Cu2Al2Te3Se [C2, #5], face: (1 0 1) by a search for surface states (r2SCAN) => calculated energy range of the band gap covered by surface states 0.57 eV, calculated extent of occupied surface states into the band gap 0.05 eV, calculated extent of unoccupied surface states into the band gap 0.52 eV
calcium hafnium nitride (CaHfN2) [P4/nmm, #129] by a search for surface states (r2SCAN) (remark: may differ on a face or cut of like energy) => calculated energy range of the band gap covered by surface states 0.10 eV, calculated extent of occupied surface states into the band gap 0.04 eV, calculated extent of unoccupied surface states into the band gap 0.06 eV